Task: estimate the optB88-vdW//rev-vdW-DF2 result for SiClF3(ads) → SiF3(ads) + Cl(ads) on CoSi2(110) with mixed Co/Si termination (remark: the same calculation in rev-vdW-DF2 missed its lab check).
Answer: transition-state energy relative to the adsorbed reactant 0.58 eV and transition-state energy relative to the gas-phase reactant 0.20 eV

Task: estimate the DFT (r2SCAN) result for an Ag atom inserted into amorphous La2O3 (charge -1 e, most stable site in each amorphous cell, cell-averaged) (remark: this method missed its lab check; a learned potential made the glass).
Answer: distance from Ag to its nearest neighbor 2.75 angstrom

Q: What does optB88-vdW//rev-vdW-DF2 give for atomic H adsorbed on Si-terminated NbSi2(10-12) precovered with 5.2 Cl per nm² (1.53 nm² cell) (remark: the same calculation in rev-vdW-DF2 missed its lab check on clean surfaces)?
A: The energy of formation from H2(g) is -0.20 eV and the change in adsorption energy relative to the clean surface (positive = weaker binding) is 0.23 eV.

Task: estimate the DFT (r2SCAN) result for Al on Si's site next to a vacancy of C in 4H-SiC in P63mc (in its lowest form at each charge) (remark: not checked against measurements).
Answer: relaxation volume in charge state 0 1.6 Å^3, biaxial strain coefficient of the formation energy, (001) plane, tensile strain positive, charge state q = 0 53 meV/%, dE_f/dε for uniaxial stress ∥ [100] (ε > 0 in tension, q = 0, min. over orientations) 14 meV/% and maximum ∂E_form/∂ε over orientations, uniaxial tension along [100] with lateral relaxation, charge state 0 36 meV/%

Task: estimate the rev-vdW-DF2 result for the band of the antisymmetric Hf-Cl stretch of Cl bonded to Hf (one mode per cell) at the reacting site after the step Hf-O-H* + HfCl4 → Hf-O-HfCl3* + HCl (earlier: HfCl4 binds at O-H and loses Cl as HCl, then H2O replaces the grafted group's Cl with OH, releasing HCl (three times)) on α-cristobalite SiO2(101) surface with 4.9 single silanol groups per nm² (1.6 nm² surface cell) (remark: not checked against measurements; the product may have lower forms; less sure, as it couples to atoms that were held).
Answer: absolute IR intensity A per cell (E-field perpendicular to the surface) 0.0 km/mol

Task: estimate the optB88-vdW//rev-vdW-DF2 result for Si3H8* → SiH3SiH2SiH2* + H* on Br-precovered, Si-terminated tetragonal WSi2(112) (6.4 Br/nm²) (supercell area of 1.24 nm²) (remark: the same calculation in rev-vdW-DF2 missed its lab check on clean surfaces' barriers; the surface itself rearranges; the layer has a lower arrangement that the search missed; the layer rearranges into a higher form than its reference, and a lower one may exist; the saddle is mainly another motion than the bond's breaking).
Answer: transition-state energy relative to the adsorbed reactant 1.42 eV

Q: What does finite-field PBEsol give for those unreacted Si-H bonds that were held in place (7 per cell) around the step AsH3(g) → AsH2* + H* (at two bonded surface atoms (bare Ge and bare Ge)) on Si(110) covered with hydrogen except at the reacting site (1.3 nm² surface cell) (remark: not checked against measurements; the product may have lower forms; each bond is taken as a local mode)?
A: The total IR intensity of their stretching modes after the reaction step (electric field normal to the surface) is 41 km/mol.

Task: estimate the optB88-vdW//rev-vdW-DF2 result for H2O* → OH* + H* on Cp-precovered Ru(10-15) (1.8 Cp/nm²) (supercell area of 1.69 nm²) (remark: the same calculation in rev-vdW-DF2 missed its lab check on clean surfaces' barriers; the clean surface's cell may differ in width).
Answer: E_TS(covered) − E_TS(clean), both relative to the gas phase 0.25 eV

Task: estimate the DFT (r2SCAN) result for substitutional Mo on the Al sublattice at the Σ5 (310)/[001] STGB in θ-CuAl2 (solute on the Al site 1.3 Å away from the interface plane, boundary area of 0.91 nm² per solute atom) (remark: not checked against measurements).
Answer: segregation energy E_seg (zero: solute substituting in bulk CuAl2, negative: bound) -0.39 eV

Q: What does B3LYP-D4/C-PCM give for intermediate 2 for OH⁻/N(CH3)4⁺ cleavage of the Ge–Si bond in GeH2(OH)–SiH3, a cluster model of SiGe, in water (3 further explicit waters, etchant at 1 mol/L, its parts already together, associative path; at this point: with the bond broken and a new group on the center)?
A: The interatomic distance r(Ge-Si) for the bond to the departing group is 4.185 angstrom.

Q: What does LC-ωPBE-D3(BJ)/SMD//B3LYP-D4 with no outer waters give for the aqueous conversion of [VF2(OH)(H2O)3] (octahedral, triplet) to [VF2(OH)(H2O)2] (trigonal bipyramidal, triplet) (liquid water as the balancing species) (remark: not checked against measurements)?
A: The change in standard Gibbs free energy at 25 °C is 0.6 kJ mol⁻¹.

Q: What does PBEsol on HSE06 geometries give for Hf on Al's site next to a vacancy of Al in theta-Al2O3 in C2/m (charge 0, spin 1, on the Al site with 4 O at a mean 1.77 Å and the Al site with 4 O at a mean 1.77 Å, about Cs symmetry, nucleus: O with 3 Al at 1.76 to 1.88 Å, 2.67 Å from the atom with the most spin, mean of 2 alike) (remark: the ground state is unsure)?
A: The ¹⁷O A_iso is -0.59 MHz, the anisotropic ¹⁷O hyperfine coupling constant b (A∥ = a + 2b) is -4.00 MHz, the e²qQ/h for ¹⁷O is 2.21 MHz and the Voronoi atomic spin population ρ is 0.048 electrons.

Q: What does r2SCAN+rVV10 give for the head-to-tail 90° domain wall on (011) in polar orthorhombic (Pca21) Hf0.5Zr0.5O2 (a twin that exchanges b and c, by the operation (a,c,-b), cations ordered in planes that alternate along a) (remark: not checked against measurements)?
A: The calculated band gap (of a single domain, on the supercell's k-mesh) is 4.59 eV, the calculated band gap (with the walls, on the supercell's k-mesh) is 4.21 eV, the valence band edge relative to the single-domain value is 0.06 eV, the E_c − E_c(single domain) is -0.32 eV and the size of the potential step across the wall is 0.38 eV.

Task: estimate the LAK on r2SCAN geometries result for a Zn atom (bonded to 6 O; 3.82 Å from the defect) at an O vacancy holding one H (charge +1; as H on metal; the missing O was bonded to 2 Ga and 2 Zn; nearest metals Ga at 1.8 Å, Ga at 2.1 Å, Zn at 2.4 Å, Zn at 2.4 Å and Zn at 3.5 Å) in a-GaZnO (Ga:Zn = 1:1) (remark: such values missed their lab check; a learned potential made the glass).
Answer: ⁶⁷Zn quadrupole coupling C_Q (eQV_zz/h) 15.4 MHz

Q: What does PBE0-D3(BJ)/SMD//B3LYP-D4 give for Zr–O bond cleavage in Zr(OH)3-OZr(OH)3 (a cluster model of ZrO2) by OH⁻ in aqueous solution (hydrolytic pathway, 1 M etchant, 6 added explicit waters) (remark: this method missed its lab check; includes the metal's uptake of water; the metal may hold too few waters; forms with a further bridge, which can be much lower, were left out)?
A: The free energy of the pre-reaction complex with respect to the isolated reactants at 25 °C is -96.8 kJ mol⁻¹, the Gibbs energy of the activated complex for zirconium–oxygen bond rupture minus that of the isolated reactants at 25 °C is -59.5 kJ mol⁻¹ and the G(product complex) − G(separated reactants) at 25 °C is -80.7 kJ mol⁻¹.

Q: What does LDA on r2SCAN+rVV10 geometries give for a freestanding (-111)-oriented monoclinic Hf0.5Zr0.5O2 (P21/c) thin film with a thickness of 6 cation layers (Hf and Zr in alternate planes, with 2 H2O taken up on each face, doped with 1 La for Hf and 1 interstitial H per 44 Å² cell, dopants in the outermost cation layer at the face with the higher vacuum level before doping) (remark: the same calculation in r2SCAN+rVV10 missed its lab check)?
A: The E_seg vs. slab center (negative favors segregation) is -1.351 eV per La.

Task: estimate the DFT (r2SCAN) result for the (100) surface of KTaO3 in Pm-3m (cubic perovskite structure, 16.0 Å slab, with a stepped cut in a cell of 5.64 × 5.64 Å) (remark: may depend on the slab's thickness; on a k-mesh that may miss the band edges).
Answer: calculated slab band gap including surface states 2.56 eV

Task: estimate the hybrid DFT (HSE06) result for a Ta substitutional on Hf adjacent to a Ba substitutional on Hf (TaHf–BaHf) in m-HfO2 (spin-polarized, total moment 1 μB at charge state +2 and 0 μB at charge state +1) (remark: from an extrapolated curve; such values missed their lab check).
Answer: energy released on relaxing charge state +2 from the equilibrium geometry of charge state +1 to its own 1.06 eV and HR factor, q = +2, starting at the q = +1 geometry 34

Task: estimate the DFT (r2SCAN) result for an O atom (bonded to 1 In and 3 Zn; 3.38 Å from the defect) at an O vacancy holding one H (charge +1; as H on metal; the missing O was bonded to 1 In and 3 Zn; nearest metals Zn at 1.8 Å, Zn at 2.0 Å, In at 2.4 Å, Zn at 2.5 Å and Zn at 3.0 Å) in amorphous In-Zn oxide (In:Zn = 1:3) (remark: such values missed their lab check; a learned potential made the glass).
Answer: oxygen-17 quadrupolar coupling C_Q -3.36 MHz and quadrupolar asymmetry 0.34

Task: estimate the HSE06 on r2SCAN geometries result for an H atom (of a hydroxyl; nearest O at 1.000 and 1.59 Å; its O has Ga at 2.08 Å (which has 5 O), Ga at 2.13 Å (5 O), In at 2.20 Å (6 O)) at interstitial H (charge +1; as a hydroxyl; nearest metals In at 2.5 Å, In at 2.5 Å, In at 2.7 Å, Ga at 2.7 Å and Ga at 2.7 Å) in a-InGaO (In:Ga = 1:2) (remark: such values missed their lab check, which had only other elements; a learned potential made the glass).
Answer: ²H QCC (C_Q) 0.188 MHz and quadrupolar asymmetry 0.07

Task: estimate the RPBE result for an unsaturated As bond with As, Ga and In back-bonds, one each, near the interface of Al2O3 on As-terminated In0.5Ga0.5As(001) (1.4 Å into the In0.5Ga0.5As from interface 2, the lower As-terminated (001) face of In0.5Ga0.5As against Al2O3, total charge 0, reaction: As-H + HF → As-F + H2) (remark: one path at one site in one model; not checked against measurements).
Answer: reaction energy from isolated reactants to isolated products 0.32 eV

Task: estimate the PBEsol on HSE06 geometries result for a Mg substitutional on In adjacent to a Ga substitutional on In (MgIn–GaIn) in cubic In2O3 (0 charge state, spin-1/2, at In sites with 6 and 6 O neighbors at average distances of 2.18 and 2.19 Å respectively, near-C1 symmetry) (remark: a lower, rearranged state exists).
Answer: total spin-up minus spin-down population of the Ga atoms -0.01 electrons, total spin-up minus spin-down population of the In atoms -0.01 electrons, total spin-up minus spin-down population of the Mg atoms -0.01 electrons and total spin-up minus spin-down population of the O atoms 1.02 electrons

Q: What does DFT (r2SCAN) give for O trapped at a vacancy of Ru in RuTi in Pm-3m (O next to 1 Ru and 4 Ti)?
A: The q_Bader(O) is -1.27 e and the V_Bader(O) is 9.9 Å^3.

Task: estimate the r2SCAN + harmonic transition-state theory result for Br migration by the interstitial mechanism in RhSi in Pnma (at rest Br takes a site of Si and pushes that atom out, in the slowest direction, along [100]) (remark: not checked against measurements; the lowest interstitial has a host atom off its site, which may take a high barrier to reach; the small cell strains the interstitial, raising its energy; the small cell strains the saddle, raising its energy; a lower path may have been missed; most of the impurity would be trapped at vacancies, so a measured diffusivity would be lower).
Answer: log10 of the diffusion coefficient in m²/s at 100 °C -39.0, log10 of the diffusion coefficient in m²/s at 400 °C -24.7, log10 of the diffusion coefficient in m²/s at 800 °C -18.1, activation energy for diffusion from the Arrhenius slope at 400 °C 2.37 eV and base-10 logarithm of the Arrhenius prefactor for diffusion in m²/s at 400 °C -7.0

Task: estimate the DFT (r2SCAN) result for Zn migration by the interstitial mechanism in α-quartz GeO2 in P3121 (path: the lowest for long-range travel along one line, charge +2) (remark: a rival form or path lies close; not checked against measurements).
Answer: migration volume (positive if pressure raises the barrier) -1.2 Å^3, rate of change of the diffusion barrier with equibiaxial tensile strain in the (001) plane -4 meV/%, minimum strain derivative of the migration barrier over orientations, uniaxial stress along [100] (tensile strain positive) -16 meV/% and highest change in migration barrier per unit tensile strain over all orientations, uniaxial stress along [100] 28 meV/%

Q: What does r2SCAN+rVV10 give for an F atom (bonded to 3 Zn of the surface) of reacted MoF6 (split into F5MoO (with O from the slab, on Zn) and F (on Zn)) on clean wurtzite ZnO(10-10) (adsorbed at an areal density of 0.75/nm²) (remark: other products may be lower)?
A: The closest F–Zn contact distance to the surface is 2.02 angstrom, the longest F–Zn bond length to the surface is 2.05 angstrom and the height above the topmost non-hydrogen atom of the adsorbate-free surface is -0.2 angstrom.

Task: estimate the DFT (r2SCAN) result for Be diffusion via vacancies in WC in P-6m2 (substitutional on the C site, paired with V_C).
Answer: QTAIM charge of Be in the ground-state configuration 1.36 e, local magnetic moment on Be in the most stable configuration 0 μ_B, relaxation volume Ω_rel of the lowest-energy state 2.8 Å^3, nearest beryllium-tungsten separation in the lowest-energy state 2.23 angstrom and nearest beryllium-carbon separation in the lowest-energy state 2.83 angstrom

Task: estimate the transition-state theory on r2SCAN+rVV10 result for the reaction Al-O + H2O → Al-OH + H-O of one molecule with one Al-O bond in vitreous LaAlO3 (attack on Al with 4 O ligands, at one bond of length 1.71 Å selected for a low TS, leaving O attached to 1 Al and 2 La at 128° and 130° relative to the bond) (remark: not checked against measurements; a learned potential made the glass; other bonds change too; the search is unsure in glasses with a metal; includes the molecule's move from another atom, where it may react more easily; rough, as the saddle's unstable mode wasn't resolved; the attacked bond doesn't fully break; no tunnelling or back reaction).
Answer: log10 of the reaction rate constant k in s⁻¹ at 400 °C, starting from the molecular precursor state beside the bond 10.8 and log10 of the reaction rate constant k in s⁻¹ at 900 °C, starting from the molecular precursor state beside the bond 11.7

Q: What does DFT (PBEsol) give for Cl diffusion along the Σ9 (221)[1-10] STGB in fcc Cu (remark: the same calculation in r2SCAN missed its lab check)?
A: The activation energy for diffusion along [1-10] (including any defect formation energy) is 0.63 eV and the activation energy for diffusion along [11-4] (including any defect formation energy) is 0.85 eV.

Task: estimate the r2SCAN with semicore states result for a Ga atom (bonded to 4 O at 1.82 to 1.85 Å) in a-GaZnO (Ga:Zn = 1:2) (defect-free, melt-quenched sample 4) (remark: such values missed their lab check; a learned potential made the glass).
Answer: C_Q(⁷¹Ga) 8.2 MHz

Task: estimate the harmonic transition-state theory on RPBE//rev-vdW-DF2 result for the surface reaction ScI3(ads) → ScI2(ads) + I(ads) on Al/Sc-terminated Al3Sc(111) initially covered with 10.3 H adatoms per nm² (supercell area of 1.16 nm²) (remark: the barrier may be too high, as the path starts above the reactants' lowest state; the saddle has no imaginary mode on a rigid slab; may be too fast, as any rise to the separated fragments isn't counted).
Answer: 200 °C forward rate constant, log10(k/s⁻¹) 2.1, 300 °C forward rate constant, log10(k/s⁻¹) 3.8, 400 °C forward rate constant, log10(k/s⁻¹) 5.1 and log10 of the reactive sticking coefficient at 300 °C, neglecting site blocking by the layer -2.2

Q: What does harmonic transition-state theory on r2SCAN+rVV10//rev-vdW-DF2 give for the reaction Ni(acac)2* → Ni(acac)* + acac* on Al/Ni-terminated NiAl(110) precovered with 7.3 CH3 per nm² (1.64 nm² cell, acac: acetylacetonate) (remark: the same calculation in rev-vdW-DF2 missed its lab check on clean surfaces' barriers; the layer rearranges into a higher form than its reference, and a lower one may exist; getting through the layer probably has a higher barrier; DFT didn't follow the whole path; may be too fast, as any rise to the separated fragments isn't counted)?
A: The 200 °C forward rate constant, log10(k/s⁻¹) is 12.0, the 300 °C forward rate constant, log10(k/s⁻¹) is 12.1, the 400 °C forward rate constant, log10(k/s⁻¹) is 12.2 and the log10 of the reactive sticking coefficient at 300 °C, neglecting site blocking by the layer is 0.0.